{"formula": "hafnium titanium molybdenum nitride (Hf2TiMoN4)", "sg": "P4mm, tetragonal", "case": "under 3 GPa pressure", "xc": "DFT (r2SCAN)", "lattice constant a [Å]": 3.115, "lattice constant c [Å]": 8.819, "density [g/cm³]": 10.81, "mean distance to the nearest neighbour [Å]": 2.111, "shortest distance from Hf to its first shell of neighbours [Å]": 2.111, "longest distance from Hf to its first shell of neighbours [Å]": 2.357}